Computed values

Calculations on Nb on Sn's site in spinel Sn3N4 [Fd-3m] (site 8a at 0.12 0.12 0.12, in equilibrium with the phases into which the crystal would decompose) with r²SCAN with HSE06 band edges (remark: further charges may be stable) yield a defect formation energy at mid-gap of -0.73 eV. With r2SCAN, we obtain for half-Heusler ZrNiGe a hole effective mass including the polaron correction of 0.86 m_0. Calculations on the 197Au Mössbauer effect in CuAu [Pmma] with r2SCAN yield a QS(Au) of -0.72 mm/s, a principal EFG component V_zz at the Au site of -6.79 ×10²¹ V/m² and a η_Q(Au) of 0.09. With r2SCAN, we obtain for the 197Au Mössbauer effect in AgAu2Sn2 [Immm] a QS(Au) of 0.63 mm/s, a principal EFG component V_zz at the Au site of 5.83 ×10²¹ V/m² and a η_Q(Au) of 0.25. With r²SCAN + SOC, we obtain for Ti6MnGa2 [P-62m] a manganese orbital moment m_orb for S ∥ c of 0.011 Bohr magnetons and a Mn orbital moment for magnetization along the b axis of 0.006 Bohr magnetons. Calculations on CuNiFe4O8 [C2/m] with r2SCAN yield a Curie temp. of 736 K, a magnetic transition temperature (MFA) of 1010 K, a Weiss temperature θ_W of -1070 K, a magnon bandwidth of 167 meV, a quadratic spin-wave dispersion coefficient of 1630 meV Å² and an exchange constant A of 13 pJ/m. Calculations on holes in Ba2Ca2P2O [I4/mmm] with HSE06 + SOC yield a peak thermoelectric power factor per relaxation time at 600 K of 17 ×10¹⁰ W/(m K² s) and a peak thermoelectric power factor per relaxation time at 900 K of 35 ×10¹⁰ W/(m K² s). Calculations on Zr2TaFe [P4mm] with r²SCAN + SOC yield a magnetocrystalline anisotropy coefficient of 0.60 MJ/m³, a magnetocrystalline anisotropy energy of 0.28 meV per magnetic atom, a magnetocrystalline anisotropy field μ₀H_A of 7.4 T, a κ (magnetic hardness) of 4.28 and a theoretical maximum energy product of 8 kJ/m³. Calculations on NiCoTe2 [Ibam] with r2SCAN (remark: With all its spins parallel, the crystal lies 9.7 meV per spin above this order in r2SCAN+rVV10, which is far less than in the model. So its spins don't follow the model, and none of these values can be relied on) yield a T_N of 456 K, a magnetic transition temperature (MFA) of 598 K, a Weiss temperature θ_W of 377 K, a magnon bandwidth of 248 meV, a highest magnon speed of 38 km s⁻¹ and a lowest magnon velocity of 28 km s⁻¹. Calculations on Cu2AuGa [Pmmn] with r2SCAN yield an Au quadrupolar coupling magnitude of 140 MHz and a highest Au NQR frequency of 71.1 MHz. Calculations on the 189Os Mössbauer effect in Rb3OsO4(OH)2 [P21/m] with r2SCAN yield an osmium nuclear quadrupole coupling e²Qq of -9.01 mm/s, a principal EFG component V_zz at the Os site of -12.6 ×10²¹ V/m² and a η_Q(Os) of 0.62. With r²SCAN + SOC, we obtain for L10-ordered FeAu an iron orbital moment m_orb for S ∥ c of 0.056 Bohr magnetons, a Fe orbital moment for magnetization along [110] of 0.033 Bohr magnetons and an Au orbital moment for magnetization along [110] of 0.042 Bohr magnetons. Calculations on CoIr3 [Pm-3m] with r2SCAN yield an Ir quadrupolar coupling magnitude of 180 MHz and a highest Ir NQR frequency of 90.0 MHz. Calculations on SrBiO3 [R-3] with r2SCAN yield a principal EFG component V_zz at the Bi site of 6.59 ×10²¹ V/m². With r²SCAN+U, we obtain for CuAu2F12 [C2/c] an Au quadrupolar coupling magnitude of 133 MHz and a highest Au NQR frequency of 68.5 MHz. Calculations on PbS(110)/LiB3O5(100) with r²SCAN+rVV10 with HSE06 band edges (remark: this method missed its lab check) yield a conduction band step from LiB3O5 to PbS of -3.19 eV. Calculations on BaCa2Au2 [I4/mmm] with r2SCAN yield a principal EFG component V_zz at the Au site of -19.9 ×10²¹ V/m², a η_Q(Au) of 0.00, an Au quadrupolar coupling magnitude of 263 MHz and a highest Au NQR frequency of 132 MHz. With r2SCAN, we obtain for CaTaNb2O8 [Cmmm] a highest Ta NQR frequency of 155 MHz. Calculations on PtCu2Zn [I-4m2] with r2SCAN yield a principal EFG component V_zz at the Pt site of 5.21 ×10²¹ V/m² and a η_Q(Pt) of 0.00. With r2SCAN, we obtain for RaHg4F12 [Im-3m] a reflection dip wavelength λ_dip of 530 nm and a reflectivity at the dip wavelength of 0.0 %. With r²SCAN+rVV10, we obtain for TlAgHg2Cl6 [C2/c] a Hg quadrupolar coupling magnitude of 420 MHz and a highest Hg NQR frequency of 211 MHz. With r²SCAN + SOC, we obtain for CrFe2Rh2 [C2/c] a Cr orbital moment for magnetization along [1 0 0.87] of -0.008 Bohr magnetons, a Fe orbital moment for magnetization along [1 0 0.87] of 0.062 Bohr magnetons, a Rh orbital moment for magnetization along [1 0 0.87] of 0.035 Bohr magnetons, a Cr orbital moment for magnetization along the b axis of 0.003 Bohr magnetons, a Fe orbital moment for magnetization along the b axis of 0.070 Bohr magnetons and a Rh orbital moment for magnetization along the b axis of 0.048 Bohr magnetons. With HSE06, we obtain for a missing Zn atom in ordered Cd0.25Zn0.75Te [P-43m] a (0/2+) level relative to the valence band maximum of 0.03 eV, a (0/2+) level's depth below the conduction band minimum of 2.01 eV, an acceptor ionization energy (-/0) of 0.30 eV and a (-/0) level's depth below the conduction band minimum of 1.74 eV. Calculations on a missing Se atom in 3R-gallium monoselenide (3a position with (x, y, z) = (0, 0, 0.48)) with DD-RSH-CAM (remark: further charges may be stable) yield an acceptor ionization energy (-/0) of 1.44 eV, a (-/0) level's depth below the conduction band minimum of 0.71 eV, a (2-/-) level relative to the valence band maximum of 1.71 eV and a (2-/-) level's depth below the conduction band minimum of 0.43 eV. With r²SCAN+rVV10 with HSE06 band edges, we obtain for F on Te's site in tetradymite (Bi2Te2S) [R-3m] (in the growth that favours it most) (remark: further charges may be stable) a defect formation energy of the -1 charge state for E_F at the valence band edge of 2.26 eV. Calculations on SrLaRh2O6 [Pmn21] with HSE06 yield a largest unsigned sphere-projected magnetic moment among rhodium sites of 0.54 Bohr magnetons. With DD-RSH-CAM, we obtain for substitutional Nb on the Sn site in BiSnSbO6 [P-31c] a donor ionization energy (0/+) of 0.93 eV and a (-/0) level's depth below the conduction band minimum of 0.36 eV. Calculations on TaRh2Au [P4/mmm] with r2SCAN yield a principal EFG component V_zz at the Au site of -7.32 ×10²¹ V/m², a η_Q(Au) of 0.00, an Au quadrupolar coupling magnitude of 96.9 MHz and a highest Au NQR frequency of 48.4 MHz. Calculations on ScCo2Sn [Fm-3m] with r²SCAN + SOC yield a magnetocrystalline anisotropy coefficient of -0.58 MJ/m³ and a magnetocrystalline anisotropy energy of -0.11 meV per magnetic atom. Calculations on ordered BeSn0.5Ge0.5As2 [I-4] with r2SCAN yield a phonon free energy F_ph(298 K) of 5 meV per atom. With r2SCAN, we obtain for CoPd7 [Fm-3m] a CIE 1976 lightness of 86, a CIELAB a* of 1, a b* coordinate in CIELAB colour space of 4 and a chroma C* of 4. With r²SCAN+rVV10 with HSE06 band edges, we obtain for interstitial Cu in ZnBr2 [I41/acd] a (-/+) level's depth below the conduction band minimum of 1.13 eV.